Computed values

RbLiCd3O4 (space group Cm) was studied in LDA (remark: doubtful: it includes the strain energy of another functional's geometry), where its formation enthalpy equals -1.4 eV atom⁻¹.